With r2SCAN on r2SCAN+rVV10 geometries, we obtain for a surface N atom (bonded to 3 Si, and to B of the adsorbate; 0.1 Å below the adsorbate-free surface's top heavy atom) beside intact adsorbed BCl3 on clean β-Si3N4(0001) slab (at a coverage of 0.67/nm²) (remark: the surface is metastable, as it has a lower form; at best metastable, as a reacted form is lower) a Bader effective charge of nitrogen in the ground state of -2.35 e and a Bader atomic charge q(N) in the core-hole final state, hole charge counted of -1.80 e. Calculations on a surface N atom (bonded to 5 Ti, and to Hf of the adsorbate; level with the adsorbate-free surface's top heavy atom) beside the adsorbed product of the step HfCl3* → HfCl2* + Cl* (earlier: HfCl4 dissociates at its bond to Cl) on bare TiN(100) surface (at a coverage of 0.86/nm²) with r2SCAN on r2SCAN+rVV10 geometries (remark: the product may have lower forms) yield a Bader effective charge of nitrogen in the ground state of -1.84 e and a Bader atomic charge q(N) in the core-hole final state, hole charge counted of -1.51 e. With r2SCAN on r2SCAN+rVV10 geometries, we obtain for an N atom (in C9H24HfN3; bonded to 2 C and Hf; one of 2 alike) of the adsorbed product of the step Hf(NEtMe)4 → Hf(NEtMe)3* + NEtMe* on bare Si(100), with buckled dimers (p(2×2)) (coverage 0.85 per nm²) (remark: the product may have lower forms) a Bader effective charge of nitrogen in the ground state of -1.26 e, a Bader atomic charge q(N) in the core-hole final state, hole charge counted of -1.19 e and a change in adsorbate Bader electron population from the ground state to the core-hole state (overestimates electron transfer) of 0.31. With r2SCAN on r2SCAN+rVV10 geometries, we obtain for an N atom (bonded to C and N, and to Ru of the surface) of intact adsorbed benzotriazole on bare RuAl(110) surface (at a coverage of 1.00/nm²) a Bader effective charge of nitrogen in the ground state of -0.78 e, a Bader atomic charge q(N) in the core-hole final state, hole charge counted of -0.87 e and a change in adsorbate Bader electron population from the ground state to the core-hole state (overestimates electron transfer) of 0.87. With r2SCAN on r2SCAN+rVV10 geometries, we obtain for an N atom (in a molecule with no bond to the surface; bonded to 2 C and Hf; one of 3 alike) of intact adsorbed HfCp(NMe2)3 on non-crystalline SiO2 carrying 4.1 OH per nm² of surface (at a coverage of 0.69/nm²) (remark: one small patch, and a learned potential made the glass; the surface is metastable, as it has a lower form; at best metastable, as a reacted form is lower) a Bader effective charge of nitrogen in the ground state of -1.28 e, a Bader atomic charge q(N) in the core-hole final state, hole charge counted of -1.20 e, a change in adsorbate Bader electron population from the ground state to the core-hole state (overestimates electron transfer) of 0.06 and a range (max − min) of N 1s shifts over like atoms in the initial-state approximation of 0.34 eV. Calculations on an N atom (bonded to 2 C, and to Al of the surface) of intact adsorbed pyridine on bare AlN(10-10) surface (at a coverage of 1.08/nm²) with r2SCAN on r2SCAN+rVV10 geometries yield a Bader effective charge of nitrogen in the ground state of -1.49 e. With r2SCAN on r2SCAN+rVV10 geometries, we obtain for an N atom (bonded to 2 C and Hf, and to Ru of the surface; one of 2 alike) of intact adsorbed Hf(NMe2)4 on Ru(0001)-(2×2) with 0.25 ML of O in hcp sites (at a coverage of 0.99/nm²) a Bader effective charge of nitrogen in the ground state of -1.17 e, a Bader atomic charge q(N) in the core-hole final state, hole charge counted of -1.16 e, a change in adsorbate Bader electron population from the ground state to the core-hole state (overestimates electron transfer) of 0.58 and a range (max − min) of N 1s shifts over like atoms in the initial-state approximation of 0.07 eV. With r2SCAN, we obtain for Ge on Ga's site next to a vacancy of Ga in wurtzite GaN (P63mc) (charge -2, atom: N with 3 Ga at 1.84 to 1.85 Å, 2.1 Å from the defect) a ground-state partial charge on nitrogen from Bader analysis of -1.58 e and a shift in the QTAIM atomic charge of N from its value in the defect-free crystal of 0.03 e. With r2SCAN, we obtain for the F–N complex (F(O)–N(i)) in m-hafnia (charge 0, on the O site with 3 Hf at 2.04 to 2.14 Å, atom: N with 1 O at 1.51 Å and 3 Hf at 2.10 to 2.15 Å, part of the defect) a ground-state partial charge on nitrogen from Bader analysis of -0.93 e. Calculations on the N–vacancy complex (NO–VO) in sinoite (disilicon dinitride oxide) (in the q = -1 charge state) with r2SCAN yield an average partial charge from Bader analysis of 2 nitrogen atoms 3.5 Å away from the defect center of -2.30 e, a q_Bader(Si) for one atom 3.7 Å from the defect center of 3.12 e, an average partial charge from Bader analysis of 2 nitrogen atoms 3.8 Å away from the defect center of -2.31 e and a q_Bader(O) for one atom 3.9 Å from the defect center of -1.64 e. With r2SCAN on r2SCAN+rVV10 geometries, we obtain for an N atom (in C2H6N; bonded to 2 C, and to 2 Mo of the surface; one of 2 alike) of reacted Sn(NMe2)4 (split into C4H12N2Sn (on Mo) and 2 × C2H6N (on Mo)) on adsorbate-free Mo (110) facet (at a coverage of 0.89/nm²) (remark: other products may be lower) a Bader effective charge of nitrogen in the ground state of -1.23 e, a Bader atomic charge q(N) in the core-hole final state, hole charge counted of -1.20 e and a change in adsorbate Bader electron population from the ground state to the core-hole state (overestimates electron transfer) of 0.65.